Within HSE06-D3(BJ)//r²SCAN+rVV10, the reaction O-SnCl3* + NH3 → O-SnCl2(NH2)* + HCl (co-reactant's ligand exchange; following O-H* + SnCl4 → O-SnCl3* + HCl; the grafted Sn is bonded to one O of the surface) on α-cristobalite SiO2(101) with 4.9 single silanols per nm² (1.63 nm² cell) is found to have a position of the reacted slab's lowest empty electronic state relative to E_vac after release of any product gas of -2.89 eV.

Within rev-vdW-DF2, the band of the Ga-O stretch of OH bonded to Ga (the lower in wavenumber of 2 such; one mode per cell) at the reacting site before the step O-H* + O-ZnEt* → (O)2Zn* + C2H6 (earlier: ZnEt2 binds at O-H and loses Et as C2H6) on amorphous InGaZnO4 surface with 6.9 OH groups per nm² (1.2 nm² cell) (remark: one small patch, and a learned potential made the glass) is found to have an avg. bond length (stretching bonds) of 1.839 Å.

A Si atom (bonded to 1 F at 1.62 Å and 3 Si at 2.34 to 2.46 Å; bonded to the added F; 1.2 Å into the Si from the interface) at an O vacancy with added 2 F (charge 0; 1.5 Å into the amorphous Si4O5N2 from the interface) in a stack of (001)Si/Si4O5N2 structure was studied in HSE06 (remark: one small model of the interface), where its IAO partial charge on Si in the ground state equals 0.58 e.

Within r²SCAN+rVV10, perovskite CaTiO3 with 2 Ca replaced by Sr and 2 Ti by Zr in a supercell of 8 formula units (one quasi-random cell, stress-free, space group Cc) (remark: not checked against measurements) is found to have a normalised weight w_O at the valence band edge of 0.95, a fraction of Ti character at the bottom of the conduction band of 0.85, a fraction of Zr character at the bottom of the conduction band of 0.06 and a fraction of O character at the bottom of the conduction band of 0.05.

The etch step Cl2(g) → Cl (on a further Si) + Cl (on a further Si), with the surface's Si-Si and Si-Si parted, and Si-F formed (the first reaction of Cl2 near the Si-Si back bond of (*Si)SiF3; once the site has reacted with 2 F2) on Si(111) surface with each topmost Si atom bonded to one F atom (1.15 nm² cell) was studied in HSE06-D3(BJ)//r²SCAN+rVV10 (remark: an adsorbed atom starts beneath the surface; its k-points omit Γ, so the gap may be too wide), where its theoretical E_gap (thin slab, incl. surface states, before reaction) equals 1.94 eV, its highest occupied level of the slab relative to the vacuum level before reaction equals -7.45 eV, its lowest unoccupied orbital energy of the initial slab on the absolute vacuum scale equals -5.51 eV and its theoretical HOMO–LUMO gap of the thin slab at the transition state, including surface states equals 1.22 eV.

The Y–C complex (Y_{Zr}–C_{O}) in HfZrO4 (HZO) (Pc, No. 7) (polar orthorhombic phase, Hf and Zr in alternate (001) planes, charge +2, at a 4-fold site of O, C1 symmetry, local vibrational mode: the 2nd highest of 2, an asymmetric O-C-O stretch) was studied in RPBE at r²SCAN's lattice (remark: its lab check passed, but had no case like this), where its harmonic vibrational wavenumber equals 977 cm-1.

Within r2SCAN, CoAl (cobalt aluminide) (Pm-3m, No. 221) (in biaxial tension in (111), equal strains in the plane, free along its normal) (remark: not checked against measurements; run without spin, though a magnetic state lies lower at the highest stress) is found to have a theoretical biaxial strength at the first true-stress peak of 37.2 GPa, an in-plane equibiaxial strain ΔL/L_0 at the stress peak of 20 % and a ratio of theoretical strength to biaxial modulus (σ_th/M) of 0.079.

H interstitial in amorphous In-Ga-Sn-O (In:Ga:Sn = 4:1:1) (155-atom sample no. 3, Fermi level at the conduction band minimum, against ½H2) was studied in HSE06 (remark: a learned potential made the glass; the activation energy is too high, to judge by measurements on In-Ga-Zn oxides; the highest saddle's energy is only estimated), where its formation energy of the most stable site plus percolation barrier for migration, charge +1 equals -0.21 eV.

Within G0W0@ωB97X-D3(BJ)//ωB97X-D3(BJ), gaseous Y(OH)3 (name: trihydroxoyttrium) (remark: not checked against measurements) is found to have a BE of occupied level 7 (levels counted from the highest, degeneracies grouped) of 32.7 eV.

Within PBEsol, B diffusion along the Σ3(112)[1-10] symmetric tilt GB in fcc Rh (remark: the same calculation in r2SCAN missed its lab check) is found to have an energy of substitutional B relative to the lowest-energy B configuration there of 1.40 eV and an energy of interstitial B above the most favourable B configuration there of 0.00 eV.

Within r2SCAN, polar orthorhombic (Pca21) HfO2 with Ho on 12.5% of the cation sites and compensating vacancies on 3.12% of the O sites (stress-free, one quasi-random Hf28Ho4O62 cell, uniform polarization reversal with the polar and spacer layers swapping roles) (remark: not checked against measurements) is found to have a switching barrier E_b of 49.7 meV per formula unit, an energy of the switched state relative to the initial state, with the dopant sites unchanged of 39.7 meV per formula unit and a spontaneous polarization P_s (half the switched charge along c) of 41.7 μC/cm².

Ti-doped tetragonal HfO2 (P42/nmc) with 12.5% of the cation sites substituted (clamped to the polar phase's (111) plane at -2% biaxial strain, in its own lowest orientation, one quasi-random Hf28Ti4O64 cell) was studied in PBEsol (remark: not checked against measurements; the tetragonal cell is distorted, and is tetragonal only on average), where its minimum pseudocubic lattice parameter equals 5.025 Å, its second-longest pseudocubic lattice parameter equals 5.033 Å and its long-axis lattice parameter of the pseudocubic cell equals 5.193 Å.

Within transition-state theory with Eckart tunneling on PW6B95-D3(BJ)//ωB97X-D3(BJ), the gas-phase protolysis Ta(NH2)2I3 + NH3 → Ta(NH2)3I2 + HI (remark: the same calculation in ωB97M-V missed its lab check on rates) is found to have a log10 k at 100 °C (high-pressure limit, k in cm³ molecule⁻¹ s⁻¹) of -18.4, a log10 k at 200 °C (high-pressure limit, k in cm³ molecule⁻¹ s⁻¹) of -17.4, a log10 k at 300 °C (high-pressure limit, k in cm³ molecule⁻¹ s⁻¹) of -16.7 and a log10 k at 400 °C (high-pressure limit, k in cm³ molecule⁻¹ s⁻¹) of -16.1.

The reaction Hf* + F* + SiH4(g) → HfH* + SiH3F(g) at a top Hf atom (originally bonded to 6 F) on amorphous HfOF2 (1.39 nm² cell) was studied in rev-vdW-DF2//r²SCAN+rVV10 (remark: not checked against measurements; one site of one small amorphous model), where its energy change on ligand uptake equals 1.02 eV.

cyclo[CH2CH2CHCHCHCHCHCH] adsorbed on Al/Cu-terminated η2-CuAl(001) (axes b < c < a) was studied in optB88-vdW//rev-vdW-DF2 (remark: the same calculation in rev-vdW-DF2 missed its lab check), where its surface binding energy of the adsorbate, E_b (negative if bound) equals -2.79 eV and its formation energy referenced to gas-phase CH4 and H2 equals 7.17 eV.

Within PBEsol, Co at the grain boundary of a Σ7 (321)[-111] symmetric tilt bicrystal of fcc Ir (substituting for Ir, 1.21 solute atoms per nm²) is found to have a moment on the Co solute atom of 1.35 Bohr magnetons.

Within r²SCAN ΔSCF on r²SCAN+rVV10 geometries, an Al atom (in C4H10AlO; bonded to O and C, and to 2 Al of the surface) of the adsorbed product of the step AlMe2(OiPr) → AlMe(OiPr)* + Me* on pristine aluminum (111) substrate (coverage 0.91 per nm²) (remark: not checked against measurements; the product may have lower forms) is found to have a core-level Al 2p3/2 binding-energy shift (relative to Al bonded to O and 2 C in gaseous AlMe2(OiPr), after adding the adsorbate-free surface's work function) of -2.41 eV, an initial-state part of the Al 2p3/2 shift (relative to Al bonded to O and 2 C in gaseous AlMe2(OiPr), after adding the adsorbate-free surface's work function) of 1.08 eV and a final-state (screening) part of the Al 2p3/2 shift (relative to Al bonded to O and 2 C in gaseous AlMe2(OiPr), after adding the adsorbate-free surface's work function) of -3.49 eV.

The vacancy–Si complex (V_{N}–Si_{Al}) in AlN (aluminum nitride) (net spin 1 μB at charge +3 and 0 μB at charge +2, in a metastable form at charge +3) was studied in HSE06 (remark: one charge is never the lowest (negative U); the pair isn't bound at some charges; such barriers missed their lab check, and real ones can be far lower), where its classical activation energy for hole capture at charge +2, from the CC diagram equals 0.12 eV and its Marcus barrier for hole capture in charge state +2 equals 0.11 eV.

the P21/c monoclinic phase of Hf0.75Zr0.25O2 with Sc dopants at 12.5% of cation sites and charge-neutralizing O vacancies at 3.12% of sites (stress-free, one quasi-random Hf21Zr7Sc4O62 cell) was studied in r2SCAN, where its one third of the trace of the static dielectric tensor at fixed strain equals 17.7, its minimum principal value of the static relative permittivity tensor at fixed strain equals 15.2, its median principal value of the static relative permittivity tensor, constant strain equals 18.5 and its ε_max^S (static, largest principal value) equals 19.4.

Within r2SCAN, a Zn atom (bonded to 4 O; 3.63 Å from the defect) at an O vacancy (charge +2; the missing O was bonded to 2 Ga and 1 Zn; nearest metals Zn at 2.8 Å, Ga at 2.9 Å, Ga at 3.0 Å, Zn at 3.0 Å and Ga at 3.3 Å) in amorphous Ga-Zn oxide (Ga:Zn = 1:2) (remark: not checked against measurements; a learned potential made the glass; includes a lasting rearrangement of the glass; without the cell's charged background, about 0.2 eV higher per unit of positive charge; with the core hole its sign may differ) is found to have an initial-state Zn 1s core-level binding energy shift relative to the Zn average in the defect-free film of 0.79 eV and a ΔE_B(Zn 1s, initial state) with respect to the same site in the defect-free cell of 0.12 eV.

The reaction N-Si(SiCl3)Cl2* + NH2 → N-Si(SiCl3)Cl(NH2)* + Cl (ligand's substitution by a radical; following N-H* + Si2Cl6 → N-Si(SiCl3)Cl2* + HCl; the grafted Si is bonded to one NH of the surface; SiCl3 = trichlorosilyl) on β-Si3N4(0001) terminated with 6.0 NH2 and 6.0 NH groups per nm² (1.50 nm² cell) was studied in HSE06-D3(BJ)//r²SCAN+rVV10 (remark: not checked against measurements; a state is metallic, and so sensitive to the k-mesh; its electronic state is in doubt; the surface has already gained unpaired spins), where its E_ads before reaction (negative = bound) equals -0.74 eV.

A random distribution of I on the Cu sublattice of Cu (copper) (Fm-3m, No. 225) (5.8 per 100 lattice sites) was studied in r²SCAN on PBEsol geometries (remark: the lattice partly rebuilt itself on relaxing; a cell changed shape, which a film might not allow; not fully relaxed), where its approx. Cu share of PDOS(E_F) equals 95 % and its approx. I share of PDOS(E_F) equals 5 %.

Within B2GP-PLYP-D3(BJ)//ωB97X-D3(BJ), the gas-phase dissociative ionization e⁻ + Cr(CO)4(SMe2) → Cr(CO)4 + Me2S⁺ + 2 e⁻ (remark: not checked against measurements) is found to have a thermochemical threshold at 0 K of 10.35 eV.

Within LAK + Landauer transport, O at the Σ5 (310)[001] symmetric tilt boundary in body-centred cubic W (interstitial, 3.15 solute atoms per nm²) (remark: the same calculation in r2SCAN missed its lab check on pure metals' clean boundaries; the solute changed the boundary's structure; may not be converged) is found to have an additional specific resistance due to the solute of 0.41 fΩ m², a resistance–area product (RA) of 1.70 fΩ m², a R̄ of 56.6 % and a ballistic Landauer conductance per unit area of 0.3328 ×10¹⁵ S/m².